First-principles data

Gd2CuO4 (gadolinium cuprate) (Cmce) by r2SCAN meta-GGA → splitting between the top valence band and the next same-spin band 0.49 eV
zinc blende Ge0.5Si0.5 (F-43m) by r2SCAN meta-GGA → 4s-projected electron count per Ge site in the occupied bands 1.3, occupied Ge 4s band center relative to the valence band maximum -9.45 eV, 4p-projected electron count per Ge site in the occupied bands 2.8, occupied Ge 4p band center relative to the valence band maximum -3.76 eV, 3p-projected electron count per Si site in the occupied bands 2.7, occupied Si 3p band center relative to the valence band maximum -3.83 eV